Calculated properties

TiOF2 in Amm2 by r²SCAN+U -> formation enthalpy -3.50 eV atom⁻¹
Cd(OH)Cl·2H2O in P1 by r²SCAN+rVV10 -> volume 10.5 Å³/atom
K2H2S3O11 in C2 by r²SCAN+rVV10 -> net magnetization 0.00 μ_B/atom
K3SiCl6 in C2/m by r²SCAN+rVV10 -> formation enthalpy -1.88 eV atom⁻¹
PtRh2O4 in Pmn21 by r2SCAN meta-GGA -> volume 11.6 Å³/atom
Rh2IrSi2 in P-3m1, nonmagnetic calculation by DFT (PBE) -> formation enthalpy -0.74 eV atom⁻¹
TlS in R-3m by r²SCAN+rVV10 -> formation enthalpy -0.33 eV atom⁻¹ [observed: TlS (I4/mcm): formation enthalpy = -52.72 kJ/mol (298 K)]
Rb2Sn2O3 in R-3m by DFT (PBE) -> net magnetization 0.00 μ_B/atom
WSe2 in P-6m2 by an optimally tuned hybrid (PBE-based, with a spin-orbit correction) -> theoretical energy difference ΔEg between the smallest direct and fundamental band gaps using the optimally tuned (OT) hybrid 0.16 eV
RbBaAlF6 in F-43m by HSE06 hybrid DFT -> formation enthalpy -3.69 eV atom⁻¹
RbRuBr6 in R-3m by r²SCAN with spin-orbit coupling, self-consistent -> MAE per unit volume K in r2SCAN with self-consistent spin-orbit coupling 1.75 MJ/m³, self-consistent r2SCAN magnetic anisotropy energy per magnetic atom 2.685 meV
Ca2Pt2Al in C2/c by r2SCAN meta-GGA -> density 7.75 g cm⁻³, cohesion energy 4.91 eV atom⁻¹, DOS(EF) 0.33 per eV per atom
Fe15MoO24 in P-3m1 by r²SCAN+U -> theoretical direct band gap 1.42 eV
rock-salt RbI in Fm-3m by HSE06 hybrid DFT -> theoretical band gap 4.79 eV [observed: band gap = 6.1 eV (rocksalt)]
Mn4Rh5Ge in R-3m by r²SCAN+rVV10 -> formation enthalpy -0.53 eV atom⁻¹
LaPtAu in Pnma by r²SCAN+rVV10 -> formation enthalpy -1.01 eV atom⁻¹